Compound; Case; Theory; Remark; Result
amorphous Ga-Zn oxide (Ga:Zn = 5:1); "O atom (bonded to 3 Ga; 3.09 Å from the defect) at interstitial H (charge -1; as a hydroxyl; nearest metals Ga at 2.4 Å, Ga at 2.5 Å, Ga at 2.9 Å, Ga at 3.0 Å and Ga at 3.2 Å)"; LAK on r²SCAN geometries; "such values missed their lab check; a learned potential made the glass; metals trap two of the electrons; includes a lasting rearrangement of the glass"; nuclear quadrupole coupling constant C_Q of ¹⁷O 5.47 MHz
a-InGaZnO (In:Ga:Zn = 3:1:2); "O atom (bonded to 3 In; 2.83 Å from the defect) at interstitial H (charge -1; as a hydroxyl; nearest metals Ga at 2.6 Å, In at 2.7 Å, In at 2.7 Å, Zn at 2.8 Å and Zn at 2.8 Å)"; LAK on r²SCAN geometries; "such values missed their lab check; a learned potential made the glass; metals trap two of the electrons, and in HSE06 such forms are almost never as stable as charge +1; includes a lasting rearrangement of the glass"; nuclear quadrupole coupling constant C_Q of ¹⁷O 4.45 MHz
a-InGaZnO (In:Ga:Zn = 1:4:1); O atom (bonded to 3 Ga and 1 Zn at 1.86 to 2.26 Å), no defects, quench #3; r2SCAN; "such values missed their lab check; a learned potential made the glass"; "nuclear quadrupole coupling constant C_Q of ¹⁷O 3.40 MHz; asymmetry η_Q of the quadrupole coupling tensor 0.52"
a-InGaZnO (In:Ga:Zn = 3:1:1); "O atom (bonded to 2 In and 1 Ga; 3.24 Å from the defect) at an O vacancy (charge +2; the missing O was bonded to 4 In; nearest metals In at 2.2 Å, In at 2.4 Å, In at 2.5 Å, In at 2.8 Å and Zn at 3.3 Å)"; r2SCAN; "such values missed their lab check; a learned potential made the glass; includes a lasting rearrangement of the glass"; "nuclear quadrupole coupling constant C_Q of ¹⁷O 3.63 MHz; asymmetry η_Q of the quadrupole coupling tensor 0.55"
a-InGaZnO (In:Ga:Zn = 10:1:1); O atom (bonded to 3 In at 2.04 to 2.23 Å), no defects, quench #7; r2SCAN; "such values missed their lab check; a learned potential made the glass"; "nuclear quadrupole coupling constant C_Q of ¹⁷O 5.72 MHz; asymmetry η_Q of the quadrupole coupling tensor 0.55"
non-crystalline In-Ga oxide of metal composition In:Ga = 1:2; "O atom (bonded to 3 Ga; 2.89 Å from the defect) at an O vacancy holding one H (charge -1; as H on metal; the missing O was bonded to 2 In and 2 Ga; nearest metals In at 1.8 Å, Ga at 2.0 Å, In at 2.1 Å, Ga at 2.5 Å and Ga at 3.7 Å)"; r2SCAN; "such values missed their lab check; a learned potential made the glass; metals trap two of the electrons, and in HSE06 such forms are almost never as stable as charge +1"; "nuclear quadrupole coupling constant C_Q of ¹⁷O 5.17 MHz; asymmetry η_Q of the quadrupole coupling tensor 0.72"
non-crystalline Ga-Zn oxide of metal composition Ga:Zn = 1:2; "O atom (bonded to 1 Ga and 3 Zn; 2.96 Å from the defect) at an O vacancy (charge +2; the missing O was bonded to 1 Ga and 2 Zn; nearest metals Zn at 2.3 Å, Zn at 2.6 Å, Ga at 2.9 Å, Zn at 3.1 Å and Zn at 3.1 Å)"; HSE06 on r²SCAN geometries; "such values missed their lab check; a learned potential made the glass"; nuclear quadrupole coupling constant C_Q of ¹⁷O -1.91 MHz
a-InGaZnO (In:Ga:Zn = 3:2:1); "O atom (bonded to 2 In, 1 Ga and 1 Zn; 2.53 Å from the defect) at an O vacancy (charge +2; the missing O was bonded to 1 In, 1 Ga and 1 Zn; nearest metals Ga at 2.2 Å, In at 2.5 Å, Zn at 2.6 Å, In at 3.1 Å and Ga at 3.5 Å)"; HSE06 on r²SCAN geometries; "such values missed their lab check; a learned potential made the glass"; nuclear quadrupole coupling constant C_Q of ¹⁷O -2.28 MHz
non-crystalline Ga-Zn oxide of metal composition Ga:Zn = 1:1; "O atom (bonded to 1 Ga and 2 Zn; 2.54 Å from the defect) at interstitial H (charge -1; as H on metal; nearest metals Zn at 1.6 Å, Zn at 2.2 Å, Zn at 2.4 Å, Zn at 2.8 Å and Ga at 2.8 Å)"; HSE06 on r²SCAN geometries; "such values missed their lab check; a learned potential made the glass; usually not the lowest form at this charge; includes a lasting rearrangement of the glass"; nuclear quadrupole coupling constant C_Q of ¹⁷O 3.40 MHz
amorphous In-Ga-Zn oxide (In:Ga:Zn = 4:1:1); "O atom (bonded to 1 In and 3 Ga; 3.61 Å from the defect) at interstitial H (charge +1; as a hydroxyl; nearest metals Zn at 2.4 Å, Ga at 2.5 Å, In at 2.6 Å, In at 2.8 Å and In at 2.9 Å)"; HSE06 on r²SCAN geometries; "such values missed their lab check; a learned potential made the glass"; nuclear quadrupole coupling constant C_Q of ¹⁷O -3.40 MHz
amorphous InGaZnO4 of low density (5.24 g/cm³); "O atom (bonded to 1 In and 2 Ga; 3.98 Å from the defect) at interstitial H (charge +1; as a hydroxyl; nearest metals Ga at 2.4 Å, In at 2.6 Å, Zn at 2.7 Å, Ga at 2.9 Å and Zn at 3.4 Å)"; r2SCAN; "such values missed their lab check; a learned potential made the glass"; "nuclear quadrupole coupling constant C_Q of ¹⁷O 4.11 MHz; asymmetry η_Q of the quadrupole coupling tensor 0.72"
Ga2O3 with an amorphous structure; "O atom (bonded to 2 Ga; to 3 Ga without the defect; 2.88 Å from the defect) at an O vacancy holding one H (charge -1; as H on metal; the missing O was bonded to 3 Ga; nearest metals Ga at 1.5 Å, Ga at 1.8 Å, Ga at 2.2 Å, Ga at 3.3 Å and Ga at 3.4 Å)"; HSE06 on r²SCAN geometries; "such values missed their lab check; a learned potential made the glass; metals trap two of the electrons"; nuclear quadrupole coupling constant C_Q of ¹⁷O 5.94 MHz
a-InGaZnO (In:Ga:Zn = 2:3:1); "O atom (bonded to 3 Ga; 3.57 Å from the defect) at an O vacancy holding one H (charge +1; as H on metal; the missing O was bonded to 2 In and 2 Ga; nearest metals Ga at 1.9 Å, Ga at 2.4 Å, In at 2.4 Å, In at 2.8 Å and In at 3.4 Å)"; LAK on r²SCAN geometries; "such values missed their lab check; a learned potential made the glass"; nuclear quadrupole coupling constant C_Q of ¹⁷O 4.24 MHz
a-InGaZnO (In:Ga:Zn = 1:3:2); "O atom (bonded to 1 Ga and 2 Zn; 3.50 Å from the defect) at an O vacancy holding one H (charge -1; as H on metal; the missing O was bonded to 2 Ga and 1 Zn; nearest metals Ga at 1.5 Å, Ga at 1.6 Å, Zn at 2.0 Å, Ga at 3.5 Å and Zn at 3.5 Å)"; r2SCAN; "such values missed their lab check; a learned potential made the glass; metals trap two of the electrons, and in HSE06 such forms are almost never as stable as charge +1"; "nuclear quadrupole coupling constant C_Q of ¹⁷O 4.54 MHz; asymmetry η_Q of the quadrupole coupling tensor 0.79"
non-crystalline In-Ga oxide of metal composition In:Ga = 1:5; "O atom (bonded to 3 Ga; 2.98 Å from the defect) at an O vacancy holding one H (charge +1; as H on metal; the missing O was bonded to 3 Ga; nearest metals Ga at 2.0 Å, Ga at 2.1 Å, Ga at 2.2 Å, In at 3.5 Å and In at 3.7 Å)"; HSE06 on r²SCAN geometries; "such values missed their lab check; a learned potential made the glass"; nuclear quadrupole coupling constant C_Q of ¹⁷O 6.55 MHz
non-crystalline In-Ga oxide of metal composition In:Ga = 2:1; "O atom (of a hydroxyl; neighbours In at 2.15 Å (which has 5 O), In at 2.20 Å (6 O), In at 2.25 Å (6 O); H at 0.986 Å; 0.99 Å from the defect) at interstitial H (charge +1; as a hydroxyl; nearest metals In at 2.5 Å, In at 2.7 Å, Ga at 2.7 Å, In at 2.7 Å and In at 2.9 Å)"; HSE06 on r²SCAN geometries; "such values missed their lab check; a learned potential made the glass"; "nuclear quadrupole coupling constant C_Q of ¹⁷O -5.08 MHz; asymmetry η_Q of the quadrupole coupling tensor 0.33"
non-crystalline Ga-Zn oxide of metal composition Ga:Zn = 2:1; "O atom (bonded to 3 Ga; 2.53 Å from the defect) at interstitial H (charge -1; as a hydroxyl; nearest metals Ga at 2.4 Å, Ga at 2.4 Å, Ga at 2.7 Å, Zn at 2.8 Å and Ga at 3.1 Å)"; r2SCAN; "such values missed their lab check; a learned potential made the glass; metals trap two of the electrons; includes a lasting rearrangement of the glass"; "nuclear quadrupole coupling constant C_Q of ¹⁷O 5.75 MHz; asymmetry η_Q of the quadrupole coupling tensor 0.50"
non-crystalline In-Zn oxide of metal composition In:Zn = 5:1; O atom (bonded to 3 In at 2.07 to 2.12 Å), no defects, quench #7; r2SCAN; "such values missed their lab check; a learned potential made the glass"; "nuclear quadrupole coupling constant C_Q of ¹⁷O 5.81 MHz; asymmetry η_Q of the quadrupole coupling tensor 0.29"
non-crystalline In-Ga oxide of metal composition In:Ga = 1:1; "O atom (bonded to 3 In and 1 Ga; 2.49 Å from the defect) at an O vacancy holding one H (charge -1; as H on metal; the missing O was bonded to 3 In and 1 Ga; nearest metals In at 1.6 Å, Ga at 1.7 Å, In at 2.4 Å, In at 2.4 Å and Ga at 3.6 Å)"; HSE06 on r²SCAN geometries; "such values missed their lab check; a learned potential made the glass; metals trap two of the electrons, and in HSE06 such forms are almost never as stable as charge +1; the sign means little, as η is near 1"; nuclear quadrupole coupling constant C_Q of ¹⁷O 3.43 MHz
a-InGaZnO (In:Ga:Zn = 2:1:3); "O atom (bonded to 1 In, 1 Ga and 1 Zn; 2.87 Å from the defect) at an O vacancy holding one H (charge +1; as H on metal; the missing O was bonded to 1 Ga and 2 Zn; nearest metals Ga at 1.8 Å, Zn at 1.9 Å, Zn at 2.1 Å, Zn at 2.9 Å and Ga at 3.3 Å)"; LAK on r²SCAN geometries; "such values missed their lab check; a learned potential made the glass"; nuclear quadrupole coupling constant C_Q of ¹⁷O 3.81 MHz
non-crystalline In-Zn oxide of metal composition In:Zn = 2:1; O atom (bonded to 1 In and 3 Zn at 2.00 to 2.09 Å), no defects, quench #7; HSE06 on r²SCAN geometries; "such values missed their lab check; a learned potential made the glass"; nuclear quadrupole coupling constant C_Q of ¹⁷O 4.31 MHz
non-crystalline Ga-Zn oxide of metal composition Ga:Zn = 1:5; "O atom (bonded to 1 Ga and 2 Zn; 2.72 Å from the defect) at an O vacancy holding one H (charge -1; as H on metal; the missing O was bonded to 2 Ga and 1 Zn; nearest metals Ga at 1.4 Å, Ga at 1.6 Å, Zn at 1.7 Å, Zn at 3.2 Å and Zn at 3.3 Å)"; LAK on r²SCAN geometries; "such values missed their lab check; a learned potential made the glass; it may ionize in a larger cell; metals trap two of the electrons, and in HSE06 such forms are almost never as stable as charge +1; the sign means little, as η is near 1"; nuclear quadrupole coupling constant C_Q of ¹⁷O 4.11 MHz
a-InGaZnO (In:Ga:Zn = 5:1:6); "O atom (bonded to 2 In and 2 Zn; 2.74 Å from the defect) at an O vacancy with one H 2.5 Å away (charge -1; as H on metal; the missing O was bonded to 3 In; the metals nearest to the vacant site are In at 1.9 Å, In at 2.2 Å, In at 2.4 Å, In at 2.5 Å and Ga at 3.6 Å)"; HSE06 on r²SCAN geometries; "such values missed their lab check; a learned potential made the glass; it may ionize in a larger cell; metals trap two of the electrons, and in HSE06 such forms are almost never as stable as charge +1; includes a lasting rearrangement of the glass"; nuclear quadrupole coupling constant C_Q of ¹⁷O 1.22 MHz
amorphous In-Ga oxide (In:Ga = 3:1); O atom (bonded to 3 In and 1 Ga at 1.89 to 2.33 Å), defect-free, quenched sample 7; r2SCAN; "such values missed their lab check; a learned potential made the glass"; "nuclear quadrupole coupling constant C_Q of ¹⁷O -3.22 MHz; asymmetry η_Q of the quadrupole coupling tensor 0.65"
non-crystalline In-Zn oxide of metal composition In:Zn = 1:2; O atom (bonded to 2 In and 2 Zn at 1.97 to 2.22 Å), no defects, quench #4; r2SCAN; "such values missed their lab check; a learned potential made the glass"; "nuclear quadrupole coupling constant C_Q of ¹⁷O -1.20 MHz; asymmetry η_Q of the quadrupole coupling tensor 0.75"
non-crystalline In-Zn oxide of metal composition In:Zn = 1:3; "O atom (bonded to 3 In and 1 Zn; 3.01 Å from the defect) at an O vacancy (charge 0; the missing O was bonded to 2 In and 1 Zn; nearest metals In at 2.0 Å, In at 2.1 Å, Zn at 2.6 Å, Zn at 2.8 Å and Zn at 3.4 Å)"; LAK on r²SCAN geometries; "such values missed their lab check; a learned potential made the glass; it may ionize in a larger cell"; nuclear quadrupole coupling constant C_Q of ¹⁷O -1.63 MHz
amorphous In2O3; "O atom (neighbours In at 2.10 Å (which has 5 O), In at 2.15 Å (6 O), In at 2.23 Å (6 O); 1.64 Å from the defect) at an O vacancy holding one H (charge +1; as H on metal; the missing O was bonded to 4 In; nearest metals In at 2.3 Å, In at 2.4 Å, In at 2.5 Å, In at 2.5 Å and In at 3.0 Å)"; r2SCAN; "such values missed their lab check; a learned potential made the glass"; "nuclear quadrupole coupling constant C_Q of ¹⁷O 3.61 MHz; asymmetry η_Q of the quadrupole coupling tensor 0.31"
a-InGaZnO (In:Ga:Zn = 1:1:2); O atom (bonded to 2 Ga and 1 Zn at 1.81 to 1.92 Å), no defects, quench #8; r2SCAN; "such values missed their lab check; a learned potential made the glass"; "nuclear quadrupole coupling constant C_Q of ¹⁷O 3.56 MHz; asymmetry η_Q of the quadrupole coupling tensor 0.89"
a-InGaZnO (In:Ga:Zn = 1:2:1); "O atom (bonded to 3 Ga; 3.45 Å from the defect) at interstitial H (charge +1; as a hydroxyl; nearest metals Ga at 2.5 Å, In at 2.7 Å, In at 3.0 Å, Zn at 3.0 Å and Ga at 3.1 Å)"; LAK on r²SCAN geometries; "such values missed their lab check; a learned potential made the glass"; nuclear quadrupole coupling constant C_Q of ¹⁷O 4.39 MHz
amorphous In-Zn oxide (In:Zn = 1:5); "O atom (bonded to 2 In and 1 Zn; 3.28 Å from the defect) at two interstitial H from a split H2 (charge 0; as one H on metal and a hydroxyl; the metals nearest to either H are Zn at 1.7 Å, Zn at 1.7 Å, Zn at 2.3 Å, Zn at 2.4 Å and Zn at 2.6 Å)"; HSE06 on r²SCAN geometries; "such values missed their lab check; a learned potential made the glass"; nuclear quadrupole coupling constant C_Q of ¹⁷O 4.91 MHz
amorphous In-Ga-Zn oxide (In:Ga:Zn = 2:1:1); "O atom (bonded to 2 In and 1 Ga; to 3 In and 1 Ga without the defect; 2.74 Å from the defect) at an O vacancy holding one H (charge -1; as H on metal; the missing O was bonded to 3 In and 1 Zn; nearest metals In at 1.8 Å, In at 2.1 Å, Zn at 2.2 Å, In at 2.3 Å and Ga at 3.2 Å)"; HSE06 on r²SCAN geometries; "such values missed their lab check; a learned potential made the glass; it may ionize in a larger cell; metals trap two of the electrons, and in HSE06 such forms are almost never as stable as charge +1"; nuclear quadrupole coupling constant C_Q of ¹⁷O 4.89 MHz